Task: estimate the PBEsol result for In2Pd6SbSn (P-6m2, hexagonal).
Answer: mean density of states in a window of roughly ±0.2 eV centred on EF 0.464 states/eV per atom

Q: What does r²SCAN give for Ga4MnNi5 (P4/mmm, tetragonal)?
A: The mean density of states in a window of roughly ±0.2 eV centred on EF is 0.471 states/eV per atom, the spin polarization near the Fermi level is -15.01 % and the maximum spin magnetic moment on a single atom is 3.625 Bohr magnetons.